First-principles data

compound & space group & functional & bulk modulus [GPa] \\
\hline
hafnium tantalum niobium carbide HfTa2NbC4 & Pmm2 & PET-OMAD-S (machine-learned potential) & 280 \\
HfCuGa & P-6m2 & DFT (PBEsol) & 141 \\